Simulation summary

crystal	symmetry	theory	magnetic moment per atom [μ_B/atom]
Ba3Mo2O9	R-3c	r2SCAN	0.00